Simulation summary

compound & space group & case & functional & remark & substitutional energy [eV] \\
\hline
Nb5Se4 (niobium selenide) & I4/m, No. 87 & titanium atom occupying a niobium lattice site (7-fold site), 1/15 substitution & SevenNet-l3i5 (machine-learned potential) & - & -0.83 \\
HfFePd6 intermetallic & P6_3/mmc, No. 194 & gold atom occupying a palladium lattice site (site 2 of 2), 1/24 substitution & LDA & doubtful: it includes the strain energy of another functional's geometry & 0.19 \\